LaPt4Au (space group #216) by r2SCAN => DOS at the Fermi level (SOC included) 0.60 per eV per atom
ScMgAu2Ga2 (space group #164) by r2SCAN => DOS at the Fermi level (SOC included) 0.35 per eV per atom
BaPdAgSb2 (space group #119) by r²SCAN+rVV10 => DOS at the Fermi level (SOC included) 0.28 per eV per atom
Ni3Au2Ga8 (space group #65) by r2SCAN => DOS at the Fermi level (SOC included) 0.33 per eV per atom
Ag5Pb2O6 (space group #162) by r2SCAN => DOS at the Fermi level (SOC included) 0.10 per eV per atom
SrBiUO2 (space group #107) by r2SCAN => DOS at the Fermi level (SOC included) 0.47 per eV per atom
MgIr2Sn (space group #123) by r2SCAN => DOS at the Fermi level (SOC included) 0.48 per eV per atom
KTe2I8 (space group #12) by r²SCAN+rVV10 => DOS at the Fermi level (SOC included) 0.10 per eV per atom
ordered Hf0.5Ti0.5Au3 (space group #12) by r2SCAN => DOS at the Fermi level (SOC included) 0.46 per eV per atom
Sc6Bi5Sb (space group C2/m) by r²SCAN+rVV10 => DOS at the Fermi level (SOC included) 0.18 per eV per atom
Mg14AlSb (space group P-6m2) by r2SCAN => DOS at the Fermi level (SOC included) 0.34 per eV per atom
La3Au9Sn2 (space group Immm) by r2SCAN => DOS at the Fermi level (SOC included) 0.46 per eV per atom
Ag2PbMnBr8 (space group #10) by r²SCAN+U+rVV10 => DOS at the Fermi level (SOC included) 0.57 per eV per atom
Fe2NiPt3 (space group #123) by r2SCAN => DOS at the Fermi level (SOC included) 0.93 per eV per atom, cohesive energy with SOC 5.12 eV per atom
La2NiPt (space group #11) by r2SCAN => DOS at the Fermi level (SOC included) 0.75 per eV per atom, cohesive energy with SOC 5.11 eV per atom
TiPdCuAu (space group #119) by r2SCAN => DOS at the Fermi level (SOC included) 0.51 per eV per atom
Sc3IrPd2Al3 (space group #189) by r2SCAN => DOS at the Fermi level (SOC included) 0.61 per eV per atom
YMgSn2 (space group #123) by r2SCAN => DOS at the Fermi level (SOC included) 0.48 per eV per atom
Mn4Pd5Pt (space group C2/m) by r2SCAN => DOS at the Fermi level (SOC included) 0.35 per eV per atom
TiFeCo2Ir2Al2 (space group #115) by r2SCAN => DOS at the Fermi level (SOC included) 0.20 per eV per atom, cohesive energy with SOC 5.53 eV per atom
CePt2In2 (space group P21/m) by r2SCAN => DOS at the Fermi level (SOC included) 0.74 per eV per atom
La2Au4Zn5 (space group #69) by r2SCAN => DOS at the Fermi level (SOC included) 0.39 per eV per atom
Ba6Au3N2 (space group #139) by r2SCAN => DOS at the Fermi level (SOC included) 0.53 per eV per atom
BiIn2WO8 (space group Cmmm) by r2SCAN => DOS at the Fermi level (SOC included) 0.12 per eV per atom